DFT results

ordered NiGa$_{0.5}$Al$_{0.5}$ (P4/mmm), +2% biaxial strain in the (110) plane
functional: DFT (PBE)
density of states within about 0.2 eV of the Fermi energy: 0.442 states/eV per atom
average band velocity magnitude at E$_{F}$: 6.653 10⁵ m/s
strain energy E$_{s}$: 4.209 meV per atom
mean in-plane stress σ$_{∥}$ (positive = tensile): 2.702 GPa

ReCuPt$_{4}$Ga$_{2}$ (R-3m)
functional: DFT (PBEsol)
remark: doubtful
density of states within about 0.2 eV of the Fermi energy: 0.763 states/eV per atom
largest atomic spin magnetic moment: 0.367 μB

alpha-Fe
functional: r2SCAN meta-GGA
density of states within about 0.2 eV of the Fermi energy: 0.696 states/eV per atom
average band velocity magnitude at E$_{F}$: 4.465 10⁵ m/s
spin polarization near E$_{F}$: -50.03 %
largest atomic spin magnetic moment: 2.685 μB
experiment: ordered moment 2.2 μB (for Fe, polarized neutron diffraction)

NbS$_{2}$, two-dimensional structure
functional: GFN1-xTB (tight binding)
density of states within about 0.2 eV of the Fermi energy: 1.477 states/eV per atom

TiReTe$_{4}$ (P-6m2)
functional: optB88-vdW
density of states within about 0.2 eV of the Fermi energy: 0.700 states/eV per atom

KGdIr$_{2}$Se$_{6}$ (P4/mmm), +2.4% biaxial strain in the (001) plane
functional: revPBE+U
density of states within about 0.2 eV of the Fermi energy: 0.734 states/eV per atom
spin polarization near E$_{F}$: -1.40 %

RhCo7 (Fmmm)
functional: vdW-DF-cx
density of states within about 0.2 eV of the Fermi energy: 1.259 states/eV per atom
spin polarization near E$_{F}$: -55.61 %
largest atomic spin magnetic moment: 1.669 μB

Ni3Si5As (P3m1)
functional: DFT (PBEsol)
density of states within about 0.2 eV of the Fermi energy: 0.239 states/eV per atom

B2 NiAl (Pm-3m)
functional: AM05
density of states within about 0.2 eV of the Fermi energy: 0.426 states/eV per atom

HgSbO2 (R-3m)
functional: r2SCAN meta-GGA
density of states within about 0.2 eV of the Fermi energy: 0.525 states/eV per atom
average band velocity magnitude at E$_{F}$: 2.664 10⁵ m/s

ReSSe, two-dimensional structure, on the lattice of WSSe
functional: DFT (PBE)
density of states within about 0.2 eV of the Fermi energy: 0.355 states/eV per atom

Sb$_{2}$AlP$_{2}$As (P3m1)
functional: DFT (PBEsol)
density of states within about 0.2 eV of the Fermi energy: 0.091 states/eV per atom

AlB2-type NbB$_{2}$
functional: TPSS
density of states within about 0.2 eV of the Fermi energy: 0.340 states/eV per atom
average band velocity magnitude at E$_{F}$: 8.293 10⁵ m/s

LiIn2Sn (Fm-3m)
functional: r2SCAN meta-GGA
density of states within about 0.2 eV of the Fermi energy: 0.620 states/eV per atom

η-Hf3N2 (R-3m), +1% uniaxial strain along [0001]
functional: DFT (PBE)
density of states within about 0.2 eV of the Fermi energy: 0.322 states/eV per atom
strain energy E$_{s}$: 1.433 meV per atom
uniaxial stress (tension positive): 3.244 GPa

Fe3Co2Pd (P4/mmm)
functional: revPBE
density of states within about 0.2 eV of the Fermi energy: 0.628 states/eV per atom
spin polarization near E$_{F}$: -56.82 %
largest atomic spin magnetic moment: 2.921 μB